Calculations on a surface W atom (bonded to 10 W, and to 2 C of the adsorbate; 0.1 Å above the adsorbate-free surface's top heavy atom) beside intact adsorbed ZrCp(NMe2)3 on bare W(110) (coverage 0.88 per nm²) with r2SCAN on r2SCAN+rVV10 geometries (remark: partly dissociated, with a bond stretched by over 18%) yield a ground-state Bader charge of W of 0.28 e and a W Bader charge (core-hole state, incl. hole charge) of -0.31 e. Calculations on a W_{Hf}-S_{O} pair in monoclinic hafnia in P21/c, no. 14 (charge +2, on the O site with 3 Hf at 2.04 to 2.14 Å, atom: W with 6 O at 1.87 to 2.17 Å and 1 S at 2.28 Å, part of the defect) with r²SCAN yield a ground-state Bader charge of W of 2.84 e.